SnSi2Ge3 (space group P3m1), neutral Ge-on-Sn antisite, 24-atom cell, from the pure elements / DFT (LDA) (remark: doubtful: it includes the strain energy of another functional's geometry) / E_form: -0.20 eV
Co(001) surface (space group Fd-3m, #227), 6.0 Å film / DFT-PBE / E_vac − E_F: 4.33 eV [lab value: Co (P63/mmc): work function 5 eV (approximate mid-value of reported values)]
WMoO4 (space group Cm) / DFT (LDA) / volume: 10.8 A^3/atom
wadsleyite (Mg2SiO4) (space group Imma), Al substituting for Mg (site 1 of 3), 1 in 8 / DFT-PBEsol / cell spin magnetic moment: 1.001 μB / maximum local spin moment: 0.099 μB